Calculated properties

optB88-vdW//rev-vdW-DF2 run on Ru(dmbd)(CO)3 adsorbed on Ru(0001) precovered with 10.1 H per nm², 1.59 nm² cell, dmbd: 2,3-dimethylbutadiene (remark: the same calculation in rev-vdW-DF2 missed its lab check on clean surfaces; a ligand is bound by another atom than usual; an adsorbed state may be short-lived; the search may have missed a lower arrangement of the layer) finished: E_ads − E_ads(clean surface), positive if weaker = 0.59 eV
r2SCAN+rVV10//rev-vdW-DF2 run on MoO2(acac)2 adsorbed on Mo(110) precovered with 3.4 C2H5 per nm², 1.75 nm² cell, acac: acetylacetonate (remark: the same calculation in rev-vdW-DF2 missed its lab check on clean surfaces; an adsorbed state may be short-lived) finished: E_ads − E_ads(clean surface), positive if weaker = 0.94 eV